Calculated properties

When a Si DB (back bonds: 2 Ge, 1 O) near the HfO₂/SiO₂/Si₀.₇₅Ge₀.₂₅(001) interface (Si₀.₇₅Ge₀.₂₅ pseudomorphic to Si) (0.4 Å into the Si0.75Ge0.25 from interface 4, the lower (001) face of Si0.75Ge0.25 against SiO2, total charge 0, reaction: among the atoms of Si• + H2S, a step that breaks Hf-S and forms Si-S and Hf-H) is calculated with r2SCAN+rVV10 (remark: one path at one site in one model; a more direct path may be much lower; not checked against measurements), the transition-state energy relative to the isolated neutral dangling bond and gas-phase H₂S is -0.34 eV.